At the DFT (PBE) level, K3NaSn3Se8 (P4/nbm, No. 125) shows a lattice constant a of 8.375 Å and a lattice constant c of 13.920 Å.

At the B3LYP level, Zr5Pb3 (P63/mcm, No. 193) shows a lattice constant a of 8.696 Å and a lattice constant c of 5.914 Å. Experimentally, Zr5Pb3 (P63/mcm) has a = 8.53 Å (Mn5Si3 type).

According to BLYP, spinel manganous ferrite (Fd-3m, No. 227) has a lattice constant a of 8.533 Å. Measurements on MnFe2O4 (Fd-3m) find a = 8.5 Å (spinel, 293 K).

According to r2SCAN meta-GGA, TlAsS2 (P21/c, No. 14) has a lattice constant a of 6.205 Å, a lattice constant b of 11.490 Å and a cell angle β of 104.86 degrees.